crystal	case	theory	lowest Ce–O(P) Wiberg bond order	greatest Ce–phosphoryl O bond order (Wiberg) to the ligand	lowest Ce–OH2 Wiberg bond index	maximum Ce–OH₂ Wiberg bond index
neutral complex [Ce(H2PO4)3(H2O)6] in water	tricapped trigonal prismatic, doublet, ligand bound by 3 phosphoryl O, protonated at phosphoryl O ×6; ligand, in any protonation state: phosphate	ωB97M-V/SMD//B3LYP-D4 with no outer waters	0.38	0.43	0.21	0.28